{"compound": "C11H14N4O9Zn", "space_group": "#2", "method": "r2SCAN+rVV10", "m*_DOS (electrons) [m₀]": 9.5, "conduction band effective density of states N_c at 300 K [cm^-3]": 7.3e+20, "energy offset of the second conduction band from the first [eV]": 0.02, "hole density-of-states effective mass [m₀]": 17, "effective density of states in the valence band at 300 K [cm^-3]": 1.8e+21, "energy spacing of the two uppermost valence bands [eV]": 0.06}
{"compound": "MgMnB2O5", "space_group": "P-1", "method": "r2SCAN+U", "elastic constant C44 [GPa]": 62.7, "elastic constant C55 [GPa]": 45.2, "elastic constant C66 [GPa]": 48.6, "elastic constant C14 [GPa]": -3.7, "elastic constant C15 [GPa]": 9.7, "elastic constant C16 [GPa]": -7.1}
{"compound": "In2Sn2S3", "space_group": "#15", "method": "r2SCAN+rVV10", "absorptive part of the interband relative permittivity at 3 eV": 18, "absorptive part of the interband relative permittivity at 5 eV": 9.0}
{"compound": "Cu2BeSnTe4", "space_group": "I-4", "method": "r2SCAN+rVV10 shifted to the HSE06 gap", "refractive index at 589 nm (E ⊥ c)": 2.97, "refractive index n_c at 589 nm": 2.88}
{"compound": "ZnPdF4", "space_group": "C2/c", "method": "DFT-r2SCAN", "ΔH_f [eV per atom]": -1.94}
{"compound": "Cs2GaSb2", "space_group": "#62", "method": "r2SCAN+rVV10", "shear modulus G [GPa]": 9.5, "Young's modulus E [GPa]": 23.8, "ν": 0.26, "theoretical density [g/cm^3]": 4.60, "B [GPa]": 16.4, "universal elastic anisotropy (A_U)": 0.81}
{"compound": "K2Ge3As3", "space_group": "#58", "method": "r2SCAN+rVV10", "effective mass of electrons [m₀]": 1.20}
{"compound": "Ba6Ge2NF", "space_group": "#14", "method": "r2SCAN+rVV10", "energy spacing of the two uppermost valence bands [eV]": 0.00}
{"compound": "ScMgZn", "space_group": "P63/mmc", "method": "DFT-r2SCAN", "wavelength of the reflectance dip [nm]": 560, "reflectance at the dip [%]": 47}
{"compound": "Mg2ZrGa", "space_group": "#123", "method": "DFT-r2SCAN", "reflectivity at 450 nm [%]": 48, "reflectivity at 550 nm [%]": 50, "reflectivity at 633 nm [%]": 51, "reflectivity at 650 nm [%]": 52}
{"compound": "Y4GeTe2Se", "space_group": "#10", "method": "r2SCAN+rVV10", "nearest-neighbour Y–Ge distance [Å]": 2.83, "nearest-neighbour Y–Se distance [Å]": 2.90, "nearest-neighbour Y–Te distance [Å]": 3.08}
{"compound": "Y2ZnPtO6", "space_group": "#14", "method": "DFT-r2SCAN", "elastic constant C44 [GPa]": 86.1, "elastic constant C55 [GPa]": 53.7, "elastic constant C66 [GPa]": 71.1, "elastic constant C15 [GPa]": -5.9, "elastic constant C25 [GPa]": -5.9, "elastic constant C35 [GPa]": 14.7}
{"compound": "Li2NiH6", "space_group": "#225", "method": "DFT-r2SCAN", "ΔH_f [eV per atom]": -0.26}
{"compound": "VRu4Si3", "space_group": "#123", "method": "DFT-r2SCAN", "worst-axis resistivity scaling figure of merit ρ_0 × λ [×10⁻¹⁶ Ω m²]": 314}
{"compound": "Ac2Be2SiO7", "space_group": "#113", "method": "r2SCAN+SOC", "valence-band spin splitting Δ_v [meV]": 0.00, "spin-orbit-induced spin splitting in the conduction band [meV]": 0.00}
{"compound": "YZrCo8B2", "space_group": "#65", "method": "DFT-r2SCAN", "principal EFG component V_zz at the B site [×10²¹ V/m²]": -0.46, "(V_xx − V_yy)/V_zz at the B site": 0.45, "B quadrupolar coupling constant C_Q (absolute value) [MHz]": 0.452, "frequency of the uppermost B NQR line [MHz]": 0.234}